At the HSE06 on r2SCAN geometries level, an O atom (bonded to 4 In; 3.10 Å from the defect) at an O vacancy (charge 0; the missing O was bonded to 3 In; nearest metals In at 1.7 Å, In at 1.8 Å, In at 2.1 Å, In at 3.5 Å and In at 3.8 Å) in amorphous indium zinc oxide with an atomic In:Zn ratio of 5:1 (remark: such values missed their lab check; a learned potential made the glass; it may ionize in a larger cell) shows a NQCC C_Q for ¹⁷O of -2.60 MHz.
At the HSE06 on r2SCAN geometries level, an O atom (bonded to 3 Ga and 1 Zn; 3.50 Å from the defect) at interstitial H (charge +1; as a hydroxyl; nearest metals Zn at 2.5 Å, Ga at 2.5 Å, Ga at 2.6 Å, Zn at 2.6 Å and Ga at 2.7 Å) in amorphous mixed oxide of indium, gallium and zinc in the atomic proportions 1:4:1 (remark: such values missed their lab check; a learned potential made the glass) shows a NQCC C_Q for ¹⁷O of -3.42 MHz.
According to HSE06 on r2SCAN geometries, an O atom (bonded to 1 Ga and 3 Zn; 3.69 Å from the defect) at an O vacancy holding one H (charge +1; as H on metal; the missing O was bonded to 2 Ga and 1 Zn; nearest metals Ga at 2.1 Å, Zn at 2.4 Å, Ga at 2.5 Å, Ga at 2.6 Å and Zn at 3.2 Å) in amorphous gallium zinc oxide with an atomic Ga:Zn ratio of 2:1 (remark: such values missed their lab check; a learned potential made the glass) has a NQCC C_Q for ¹⁷O of -1.42 MHz.
At the HSE06 on r2SCAN geometries level, an O atom (bonded to 3 Ga; 2.40 Å from the defect) at an O vacancy holding one H (charge -1; as H on metal; the missing O was bonded to 3 Ga; nearest metals Ga at 1.6 Å, Ga at 1.7 Å, Ga at 2.1 Å, Ga at 3.2 Å and Ga at 3.6 Å) in amorphous gallium zinc oxide with an atomic Ga:Zn ratio of 5:1 (remark: such values missed their lab check; a learned potential made the glass; metals trap two of the electrons) shows a NQCC C_Q for ¹⁷O of 6.23 MHz.
According to r²SCAN, an O atom (bonded to 1 In and 3 Zn; 3.15 Å from the defect) at interstitial H (charge -1; as a hydroxyl; nearest metals Zn at 2.3 Å, Zn at 2.5 Å, Zn at 2.5 Å, Zn at 2.5 Å and In at 2.8 Å) in amorphous indium zinc oxide with an atomic In:Zn ratio of 1:5 (remark: such values missed their lab check; a learned potential made the glass; it may ionize in a larger cell; metals trap two of the electrons, and in HSE06 such forms are almost never as stable as charge +1; includes a lasting rearrangement of the glass) has a NQCC C_Q for ¹⁷O of 1.25 MHz and a η (EFG) of 0.79.
According to r²SCAN, an O atom (bonded to 1 In, 1 Ga and 1 Zn; 3.88 Å from the defect) at interstitial H (charge +1; as a hydroxyl; nearest metals Ga at 2.4 Å, Ga at 2.5 Å, Zn at 2.9 Å, In at 3.1 Å and Ga at 3.2 Å) in amorphous mixed oxide of indium, gallium and zinc in the atomic proportions 1:2:1 (remark: such values missed their lab check; a learned potential made the glass) has a NQCC C_Q for ¹⁷O of 5.17 MHz and a η (EFG) of 0.48.
At the r²SCAN level, an O atom (bonded to 3 In and 1 Ga; 3.58 Å from the defect) at interstitial H (charge -1; as a hydroxyl; nearest metals Ga at 2.3 Å, In at 2.4 Å, In at 2.5 Å, In at 2.7 Å and In at 2.8 Å) in amorphous indium gallium oxide with an atomic In:Ga ratio of 2:1 (remark: such values missed their lab check; a learned potential made the glass; it may ionize in a larger cell; metals trap two of the electrons, and in HSE06 such forms are almost never as stable as charge +1) shows a NQCC C_Q for ¹⁷O of 2.96 MHz and a η (EFG) of 0.55.
According to HSE06 on r2SCAN geometries, an O atom (bonded to 1 In, 1 Ga and 1 Zn; 2.54 Å from the defect) at interstitial H (charge +1; as a hydroxyl; nearest metals Ga at 2.2 Å, Zn at 2.4 Å, Zn at 2.4 Å, Zn at 2.5 Å and In at 2.7 Å) in amorphous InGaZnO4 (cooled at 3 K/ps) (remark: such values missed their lab check; a learned potential made the glass) has a NQCC C_Q for ¹⁷O of 4.65 MHz.
According to HSE06 on r2SCAN geometries, an O atom (bonded to 4 In at 2.11 to 2.22 Å) in amorphous indium gallium oxide with an atomic In:Ga ratio of 3:1 (pristine, quenched model 7) (remark: such values missed their lab check; a learned potential made the glass) has a NQCC C_Q for ¹⁷O of 1.02 MHz.
At the r²SCAN level, an O atom (bonded to 2 Ga and 2 Zn at 1.85 to 2.18 Å) in amorphous gallium zinc oxide with an atomic Ga:Zn ratio of 1:1 (pristine, quenched model 6) (remark: such values missed their lab check; a learned potential made the glass) shows a NQCC C_Q for ¹⁷O of 2.30 MHz and a η (EFG) of 0.27.
According to r²SCAN, an O atom (bonded to 1 Ga and 3 Zn at 1.91 to 2.14 Å) in amorphous gallium zinc oxide with an atomic Ga:Zn ratio of 1:5 (pristine, quenched model 7) (remark: such values missed their lab check; a learned potential made the glass) has a NQCC C_Q for ¹⁷O of -2.52 MHz and a η (EFG) of 0.44.
According to HSE06 on r2SCAN geometries, an O atom (bonded to 3 In and 1 Zn at 2.09 to 2.28 Å) in amorphous indium zinc oxide with an atomic In:Zn ratio of 2:1 (pristine, quenched model 7) (remark: such values missed their lab check; a learned potential made the glass) has a NQCC C_Q for ¹⁷O of 2.23 MHz.
According to r²SCAN, an O atom (bonded to 1 In and 3 Zn at 1.96 to 2.11 Å) in amorphous In-Zn oxide (In:Zn = 1:2) (defect-free, quenched sample 4) (remark: such values missed their lab check; a learned potential made the glass) has a NQCC C_Q for ¹⁷O of 2.11 MHz and a η (EFG) of 0.62.
At the HSE06 on r2SCAN geometries level, an O atom (bonded to 2 Ga and 1 Zn; 2.87 Å from the defect) (the higher in coupling of 2 such) at an O vacancy holding one H (charge +1; as H on metal; the missing O was bonded to 1 Ga and 3 Zn; nearest metals Ga at 1.8 Å, Zn at 2.0 Å, Zn at 2.3 Å, Zn at 2.8 Å and Ga at 3.4 Å) in amorphous mixed oxide of indium, gallium and zinc in the atomic proportions 1:3:6 (remark: such values missed their lab check; a learned potential made the glass) shows a NQCC C_Q for ¹⁷O of 5.28 MHz.
According to HSE06 on r2SCAN geometries, an O atom (neighbours Ga at 1.82 Å (which has 4 O), Zn at 2.07 Å (4 O), Zn at 2.15 Å (5 O), In at 2.22 Å (5 O); 3.13 Å from the defect) at an O vacancy holding one H (charge -1; as H on metal; the missing O was bonded to 2 Ga and 2 Zn; nearest metals Ga at 1.8 Å, Zn at 2.2 Å, Ga at 2.4 Å, Zn at 3.3 Å and Ga at 3.6 Å) in amorphous mixed oxide of indium, gallium and zinc in the atomic proportions 1:3:2 (remark: such values missed their lab check; a learned potential made the glass; metals trap two of the electrons, and in HSE06 such forms are almost never as stable as charge +1) has a NQCC C_Q for ¹⁷O of -3.47 MHz and a η (EFG) of 0.83.
At the r²SCAN level, an O atom (bonded to 3 In; 4.00 Å from the defect) at interstitial H (charge -1; as H on metal; nearest metals Ga at 1.7 Å, In at 1.9 Å, Ga at 3.1 Å, Ga at 3.2 Å and In at 3.2 Å) in amorphous indium gallium oxide with an atomic In:Ga ratio of 1:2 (remark: such values missed their lab check; a learned potential made the glass; usually not the lowest form at this charge; includes a lasting rearrangement of the glass) shows a NQCC C_Q for ¹⁷O of 3.31 MHz and a η (EFG) of 0.20.